We ran r²SCAN on Al1 In1 O6 Te1 in P312, No. 149 (temperature: 300, carriers: electrons, doping: 19) and found that its AMSET electron mobility along the second-best axis at room temperature is 139 cm²/Vs, its relative contribution of polar optical phonons to electron scattering in the pure crystal at room temperature is 96 %, its inverse electron lifetime due to polar phonons in the impurity-free crystal at room temperature is 40.7 per ps, its μ_n from AMSET at room temperature and 10¹⁹ electrons/cm³ is 117 cm²/Vs, its electrical conductivity σ calculated with AMSET for 10¹⁹ cm⁻³ electron doping at room temperature is 187 S/cm and its peak n-type ZT at room temperature with an assumed lattice thermal conductivity is 0.09.

We ran r²SCAN on sulvanite-type Cu₃VTe₄ (temperature: 300, carriers: electrons, doping: 19) and found that its AMSET electron mobility along the second-best axis at room temperature is 20 cm²/Vs, its relative contribution of polar optical phonons to electron scattering in the pure crystal at room temperature is 83 %, its inverse electron lifetime due to polar phonons in the impurity-free crystal at room temperature is 29.5 per ps, its μ_n from AMSET at room temperature and 10¹⁹ electrons/cm³ is 11 cm²/Vs, its electrical conductivity σ calculated with AMSET for 10¹⁹ cm⁻³ electron doping at room temperature is 18 S/cm and its peak n-type ZT at room temperature with an assumed lattice thermal conductivity is 0.70.

When Cu3 K3 P2 in R3̄m, No. 166 (temperature: 300, carriers: electrons, doping: 19) is calculated with r²SCAN, the AMSET electron mobility along the second-best axis at room temperature is 44 cm²/Vs, the relative contribution of polar optical phonons to electron scattering in the pure crystal at room temperature is 98 %, the inverse electron lifetime due to polar phonons in the impurity-free crystal at room temperature is 104.8 per ps, the electrical conductivity σ calculated with AMSET for 10¹⁹ cm⁻³ electron doping at room temperature is 112 S/cm, the CBM deformation potential E_def is 1.1 eV and the ε_∞ (AMSET input) is 6.7.

When LuAgCd2Te4 in I-42m (temperature: 300, bands: hse06, carriers: electrons, doping: 19) is calculated with AMSET (r2SCAN's bands fitted to HSE06's, with spin-orbit coupling), the AMSET electron mobility along the second-best axis at room temperature is 156 cm²/Vs, the relative contribution of polar optical phonons to electron scattering in the pure crystal at room temperature is 97 %, the inverse electron lifetime due to polar phonons in the impurity-free crystal at room temperature is 50.5 per ps, the electrical conductivity σ calculated with AMSET for 10¹⁹ cm⁻³ electron doping at room temperature is 356 S/cm and the AMSET thermopower at n = 10¹⁹ cm⁻³ and T = 300 K is -138 μV/K.